Simulation summary

Nb5Si3 (I4/mcm), dilute Ir solute / r2SCAN / solution energy of Ir: -0.97 eV / E<sub>sol</sub>(Ir) at the solubility limit: 0.58 eV / change in supercell volume due to one Ir atom: 2.8 Å³
rock-salt BaSe / r2SCAN / formation energy: -2.39 eV per atom; vs measured: formation enthalpy -378.7 kJ/mol, or -1.962 eV/atom (single crystal, 298.15 K, re-evaluated early data, solution calorimetry)
Gd<sub>4</sub>Ni<sub>3</sub>C<sub>5</sub> (C2/m, no. 12) / r2SCAN / maximum on-site magnetic moment: 7.04 μ_B / saturation magnetization: 0.00 T / magnitude of the spin polarization at the Fermi level: 0.00 % / ferromagnetic stabilization energy relative to the lowest competing magnetic order: -12 meV per magnetic atom
rhombohedral perovskite LaGaO<sub>3</sub> / the study of doping limits (r2SCAN, against HSE06's band edges) / n-type doping limit below the conduction band minimum: 1.24 eV / p-type doping limit above the VBM: 1.20 eV
MnFeGa<sub>2</sub> (I4/mmm, no. 139) / r2SCAN / bulk modulus B: 120 GPa
Mn<sub>2</sub>SnCl<sub>6</sub> (P-31m, no. 162) / r2SCAN+U+rVV10 / maximum on-site magnetic moment: 4.49 μ_B / saturation magnetization: 0.00 T / ferromagnetic stabilization energy relative to the lowest competing magnetic order: -2 meV per magnetic atom
wurtzite GaN (P6<sub>3</sub>mc, no. 186), gallium self-interstitial / a hydrogen-like model (on r2SCAN's band mass) (remark: a hydrogen-like estimate) / donor level below the CBM (DD-RSH-CAM): 0.03 eV
Pr<sub>5</sub>PdSb<sub>2</sub> (Pnma, no. 62) / r2SCAN+rVV10 / bulk modulus B: 56 GPa